DFT results

r2SCAN meta-GGA run on orthorhombic Ru₃RhAl₄ [Cmmm] finished: mean density of states in a window of roughly ±0.2 eV centred on EF = 0.622 states/eV per atom
r2SCAN meta-GGA run on tetragonal PtAu₂Zn₃ [P4/mmm] finished: V/N = 15.1 A^3/atom